ωB97X-D3(BJ) run on gaseous RuOF3⁺, triplet, cation of: trifluorooxoruthenium finished: Ru-O distance = 1.597 Å, Ru-F distance (center to ligand) = 1.772 Å, F-Ru-F angle = 103 degrees, F-Ru-O angle = 115 degrees
ωB97X-D3(BJ) run on gaseous Ru(O2CH)2⁺, quartet, cation of: bis(formato)ruthenium finished: Ru-O distance (center to ligand) = 2.012 Å, smallest O-Ru-O angle = 64 degrees, largest O-Ru-O angle = 180 degrees
ωB97X-D3(BJ) run on gas-phase reaction Ru(cyclo[CHCHCHCHN])(EtCp) + Si(OH)(OSiH3)3 → Ru(EtCp)(OH) + Si(OSiH3)3(cyclo[NCHCHCHCH]), second reactant: a molecular model of a lone silanol; surface modeled: silica finished: Ru-O distance (new bond in the first product) = 1.88 Å, Ru-O Mayer bond order (new bond in the first product) = 0.84, Hirshfeld charge on the Ru in the first product = 0.35 e
ωB97X-D3(BJ) run on gaseous RuOCl, name: chlorooxoruthenium (remark: a ground state's spin is unsure) finished: Ru-O distance = 1.662 Å, Ru-Cl distance = 2.226 Å, Cl-Ru-O angle = 125 degrees
ωB97X-D3(BJ) run on gas-phase reaction RuCp2 + C6H5OH → Ru(OC6H5)Cp + CpH, second reactant: a molecular model of a phenolic hydroxyl; surface modeled: an oxidised carbon mask, or a resist (remark: the new group bends back onto the metal, which a surface may not allow) finished: Ru-O distance (new bond in the first product) = 2.03 Å, Ru-O Mayer bond order (new bond in the first product) = 0.56, Hirshfeld charge on the Ru in the first product = 0.34 e
ωB97X-D3(BJ) run on gaseous RuO⁻, quartet, anion of: ruthenium monoxide finished: Ru-O distance = 1.705 Å
ωB97X-D3(BJ) run on gaseous Ru(OAc)2⁺, quartet, cation of: bis(acetato)ruthenium finished: Ru-O distance (center to ligand) = 2.002 Å, smallest O-Ru-O angle = 65 degrees, largest O-Ru-O angle = 180 degrees
ωB97X-D3(BJ) run on gaseous RuOBr3⁺, triplet, cation of: tribromooxoruthenium finished: Ru-O distance = 1.617 Å, Ru-Br distance (center to ligand) = 2.273 Å, Br-Ru-Br angle = 105 degrees, Br-Ru-O angle = 114 degrees
ωB97X-D3(BJ) run on gas-phase reaction RuCp2 + Si(OH)(NH2)3 → Ru(OSi(NH2)3)Cp + CpH, second reactant: a molecular model of a silanol on nitride; surface modeled: silicon nitride (remark: the new group bends back onto the metal, which a surface may not allow) finished: Ru-O distance (new bond in the first product) = 2.01 Å, Ru-O Mayer bond order (new bond in the first product) = 0.57, Hirshfeld charge on the Ru in the first product = 0.34 e
ωB97X-D3(BJ) run on product complex of the gas-phase silylation Ru(acac)2(CO)2 + SiH4 → Ru(SiH3)(acac)(CO)2 + Hacac, singlet; Hacac: acetylacetone (enol), acac: acetylacetonate finished: Ru-O distance (bond that the reaction breaks) = 2.16 Å, Ru-O Mayer bond order (bond that the reaction breaks) = 0.20, H-Si distance (bond that the reaction breaks) = 3.71 Å, H-Si Mayer bond order (bond that the reaction breaks) = 0.00, Ru-Si distance (bond that the reaction forms) = 2.36 Å, Ru-Si Mayer bond order (bond that the reaction forms) = 0.97
PBE0-D3(BJ) run on gaseous Ru(acac)2, acac: acetylacetonato finished: Ru-O distance (centre to ligand) = 1.992 Å, intrinsic atomic orbital charge on the central Ru = 0.98 e, Bader charge on the central Ru = 1.27 e
PBE0-D3(BJ) run on gaseous Ru(thd)2, thd: 2,2,6,6-tetramethyl-3,5-heptanedionato finished: Ru-O distance (centre to ligand) = 1.976 Å, intrinsic atomic orbital charge on the central Ru = 0.95 e, Bader charge on the central Ru = 1.26 e
ωB97X-D3(BJ) run on gaseous Ru(acac)⁻, quintet, anion of: (acetylacetonato)ruthenium finished: Ru-O distance (center to ligand) = 2.247 Å, O-Ru-O angle = 83 degrees
ωB97X-D3(BJ) run on gas-phase reaction Ru(EtCp)(dmpd) + C6H5OH → Ru(OC6H5)(dmpd) + EtCpH, second reactant: a molecular model of a phenolic hydroxyl; surface modeled: an oxidised carbon mask, or a resist; EtCpH: 1-ethylcyclopentadiene, dmpd: 2,4-dimethylpentadienyl finished: Ru-O distance (new bond in the first product) = 1.89 Å, Ru-O Mayer bond order (new bond in the first product) = 0.65, Hirshfeld charge on the Ru in the first product = 0.44 e, H-C distance (new bond in the second product) = 1.11 Å, H-C Mayer bond order (new bond in the second product) = 0.92
PBE0-D3(BJ) run on gaseous RuO (remark: spin-orbit coupling is treated only roughly) finished: Ru-O distance (centre to ligand) = 1.693 Å, intrinsic atomic orbital charge on the central Ru = 0.60 e, Bader charge on the central Ru = 0.71 e
ωB97X-D3(BJ) run on transition state of the gas-phase ligand exchange Ru(acac)2(CO)2 + Si2H6 → RuH(acac)(CO)2 + CH3C(O)CHC(CH3)OSiH2SiH3, singlet path; acac: acetylacetonate finished: Ru-O distance (breaking bond) = 2.10 Å, Ru-O Mayer bond order (breaking bond) = 0.21, Si-H distance (breaking bond) = 1.77 Å, Si-H Mayer bond order (breaking bond) = 0.38, Ru-H distance (forming bond) = 1.63 Å, Ru-H Mayer bond order (forming bond) = 0.57